Relaxed structures from a DFT study of these cases:
- the reaction Sn(CF3COO)3* + F* + CF3COOH(g) → Sn(CF3COO)4* + HF(g) at a top Sn atom (originally bonded to 6 F) on SnF4(001)
- the reaction Sn(CF3COO)4* → Sn vacancy + Sn(CF3COO)4(g) at a top Sn atom (originally bonded to 6 F) on SnF4(001)
- the reaction Sn* + 4 F* → Sn vacancy + SnF4(g) at a top Sn atom (originally bonded to 6 F) on SnF4(001)
- the reaction Sn* + 4 F* + 4 CF3COOH(g) → Sn vacancy + Sn(CF3COO)4(g) + 4 HF(g) at a top Sn atom (originally bonded to 6 F) on SnF4(001)
- the etch reaction SnF4(s) + 4 CF3COOH(g) → Sn(CF3COO)4(g) + 4 HF(g) of bulk SnF4 (I4/mmm)
- a top Sn atom (originally bonded to 6 F) carrying 3 CF3COO (the surface has 3 F fewer) on SnF4(001)
- a top Sn atom (originally bonded to 6 F) carrying 4 CF3COO (the surface has 4 F fewer) on SnF4(001)

They can include metastable forms and reference structures, such as a clean host or a free molecule. Learned potentials proposed many of the starting structures, and made any amorphous part.

A slab (8 C, 128 F, 8 O and 30 Sn atoms), relaxed in r2SCAN+rVV10 with the first 40 atoms held:
174
Lattice="12.8433 0 0 0.0001 12.8432 0 0 0 30" pbc="T T F"
F 6.421 -0.001 6
F 2.568 1.284 6
F 11.558 2.568 6
F 7.705 3.852 6
F 3.853 5.136 6
F 0 6.421 6
F 8.99 7.705 6
F 5.137 8.99 6
F 1.284 10.274 6
F 10.274 11.558 6
Sn 6.421 -0.001 7.871
F 4.495 0.642 7.851
F 10.916 0.641 7.852
Sn 2.568 1.284 7.872
F 0.641 1.926 7.852
F 7.064 1.926 7.851
Sn 11.558 2.568 7.872
F 3.21 3.21 7.852
F 9.632 3.211 7.852
Sn 7.705 3.852 7.872
F 5.779 4.495 7.852
F 12.201 4.494 7.852
Sn 3.852 5.137 7.872
F 1.926 5.779 7.852
F 8.348 5.779 7.852
Sn -0.001 6.421 7.871
F 4.495 7.063 7.851
F 10.916 7.063 7.852
Sn 8.99 7.705 7.872
F 0.642 8.347 7.852
F 7.063 8.348 7.852
Sn 5.137 8.989 7.872
F 3.21 9.632 7.852
F 9.633 9.632 7.852
Sn 1.284 10.274 7.872
F 5.779 10.916 7.852
F 12.201 10.916 7.852
Sn 10.274 11.558 7.872
F 1.927 12.2 7.852
F 8.348 12.2 7.852
F 6.419 0 9.76
F 2.57 1.278 9.761
F 8.975 1.269 9.817
F 5.136 2.545 9.819
F 11.56 2.554 9.762
F 1.281 3.847 9.798
F 7.705 3.848 9.762
F 3.849 5.131 9.76
F 10.278 5.133 9.779
F 0 6.424 9.761
F 6.418 6.439 9.816
F 2.573 7.708 9.815
F 8.997 7.72 9.76
F 5.138 8.997 9.761
F 11.559 9.003 9.785
F 1.282 10.278 9.763
F 10.27 11.558 9.762
F 0 12.831 9.792
F 7.697 10.289 9.868
F 3.862 11.566 9.865
F 10.902 0.603 11.691
Sn 8.988 1.286 11.706
F 0.657 1.916 11.697
F 7.049 1.888 11.745
Sn 5.131 2.577 11.708
F 3.194 3.182 11.696
F 9.644 3.208 11.661
Sn 1.281 3.853 11.688
F 5.766 4.505 11.659
F 12.198 4.487 11.672
Sn 10.27 5.136 11.669
F 1.943 5.769 11.689
F 8.371 5.839 11.657
Sn 6.423 6.422 11.708
F 4.494 7.055 11.716
F 10.916 7.062 11.671
Sn 2.573 7.703 11.705
F 0.641 8.346 11.688
F 7.052 8.352 11.722
Sn 11.557 8.983 11.672
F 3.236 9.619 11.712
F 9.636 9.646 11.716
F 12.183 10.916 11.721
F 1.928 12.221 11.716
Sn 12.841 12.842 11.68
F 4.542 0.629 11.777
Sn 7.701 10.27 11.758
F 5.789 10.957 11.785
Sn 3.849 11.556 11.756
F 8.286 12.223 11.768
F 7.755 3.99 13.473
F 12.82 0.001 13.568
F 9.013 1.322 13.595
F 11.557 2.536 13.569
F 5.142 2.63 13.589
F 1.281 3.838 13.578
F 10.299 5.15 13.559
F 0.018 6.361 13.602
F 6.443 6.405 13.596
F 2.539 7.679 13.592
F 11.538 8.957 13.561
F 1.355 10.265 13.583
F 7.691 10.264 13.647
F 3.846 11.548 13.643
F 3.877 5.09 13.668
F 8.973 7.747 13.683
F 5.144 8.935 13.725
F 10.056 11.58 13.72
F 2.68 1.232 13.763
F 12.18 10.831 15.265
F 6.985 2.022 15.39
F 9.682 3.249 15.443
Sn 7.698 3.764 15.359
F 0.641 1.949 15.459
Sn 11.569 2.539 15.457
Sn 0.021 6.386 15.49
F 10.935 7.034 15.488
F 4.472 7.054 15.533
F 0.636 8.315 15.475
Sn 1.289 10.242 15.471
F 11.02 0.566 15.575
Sn 2.57 1.262 15.648
F 3.271 3.182 15.625
F 12.209 4.457 15.565
Sn 3.893 5.13 15.557
F 1.936 5.723 15.568
F 8.376 5.696 15.564
Sn 8.993 7.638 15.565
Sn 5.159 9.009 15.627
F 3.163 9.585 15.641
Sn 10.326 11.504 15.582
F 1.792 12.207 15.602
F 5.865 4.595 15.661
F 7.083 8.24 15.706
F 9.66 9.615 15.734
F 5.721 10.826 15.795
O 4.456 0.57 16.044
F 8.695 12.264 16.382
C 5.101 0.111 17.02
O 6.342 0.183 17.053
F 11.468 2.485 17.345
F 1.028 10.226 17.333
O 7.971 3.846 17.419
F 3.871 5.117 17.434
F 12.829 6.421 17.365
F 9.156 7.574 17.434
F 2.208 1.436 17.49
F 5.008 8.752 17.497
O 11.087 11.402 17.488
O 8.559 1.709 17.665
F 3.288 11.65 17.851
C 8.384 2.864 18.101
O 7.822 10.511 18.129
C 4.374 12.31 18.233
Sn 7.857 12.657 18.388
C 10.901 12.021 18.57
F 5.208 11.441 18.831
F 0.309 12.657 18.788
O 9.864 12.55 19.006
F 4.048 0.398 19.116
F 7.108 8.039 19.157
C 7.739 10.318 19.386
F 9.671 4.24 19.489
C 12.162 12.099 19.478
F 6.921 0.965 19.595
C 8.767 3.26 19.554
F 12.508 10.866 19.84
C 7.73 8.885 19.956
F 9.008 8.509 20.105
F 9.305 2.23 20.199
F 7.703 3.697 20.216
O 7.718 11.291 20.163
F 11.918 12.822 20.56
F 7.142 8.876 21.147

A molecule (8 C, 12 F, 8 O and 1 Sn atoms), relaxed in r2SCAN+rVV10:
29
pbc="F F F"
Sn 0.002 0.006 -0.002
O -0.608 -1.598 -1.446
C -0.37 -2.44 -0.559
C -0.56 -3.945 -0.814
F 0.618 -4.565 -0.688
F -1.038 -4.171 -2.029
F -1.407 -4.447 0.088
O 0.045 -2.082 0.585
O -0.513 1.245 -1.8
C -0.217 2.262 -1.142
C -0.338 3.67 -1.75
F 0.824 4.314 -1.629
F -0.67 3.614 -3.032
F -1.278 4.351 -1.087
O 0.183 2.168 0.058
O 1.914 -0.185 -1.01
C 2.536 -0.07 0.089
C 4.073 -0.136 0.054
F 4.452 -1.329 -0.414
F 4.543 0.813 -0.76
F 4.591 0.037 1.262
O 1.919 0.086 1.161
O -0.788 0.291 2.076
C -1.943 0.27 1.604
C -3.178 0.405 2.512
F -2.83 0.67 3.764
F -3.865 -0.742 2.486
F -3.963 1.385 2.063
O -2.135 0.123 0.36

A molecule (8 C, 12 F, 8 O and 1 Sn atoms), relaxed in r2SCAN+rVV10:
29
pbc="F F F"
Sn 0.003 0.002 -0.006
O -2.196 -0.391 -0.2
C -2.393 0.458 0.692
C -3.813 0.781 1.188
F -4.728 0.123 0.491
F -4.039 2.092 1.075
F -3.916 0.437 2.475
O -1.423 1.075 1.228
O -0.354 1.339 -1.679
C 0.429 2.206 -1.186
C 0.636 3.515 -1.968
F -0.542 4.117 -2.15
F 1.164 3.235 -3.163
F 1.447 4.34 -1.322
O 1.013 2 -0.104
O 1.869 -0.685 -0.878
C 1.248 -1.483 -1.642
C 2.078 -2.346 -2.609
F 2.761 -1.55 -3.436
F 2.944 -3.086 -1.912
F 1.303 -3.149 -3.325
O 0.004 -1.561 -1.611
O 1.189 -0.042 1.895
C 0.723 -1.177 2.121
C 1.095 -1.952 3.397
F -0.004 -2.131 4.137
F 1.995 -1.296 4.115
F 1.59 -3.147 3.068
O -0.082 -1.724 1.309
